DFT results

crystal; system; method; remark; ¹⁷O NMR quadrupolar coupling parameter C_Q [MHz]
a-InGaZnO4 model prepared by cooling at 270 K/ps; "O atom (bonded to 2 In and 1 Zn; 3.78 Å from the defect) at interstitial H (charge +1; as a hydroxyl; nearest metals Ga at 2.3 Å, Zn at 2.5 Å, Zn at 2.6 Å, Ga at 2.6 Å and Zn at 2.8 Å)"; HSE06 on r²SCAN geometries; "such values missed their lab check; a learned potential made the glass; includes a lasting rearrangement of the glass"; 3.95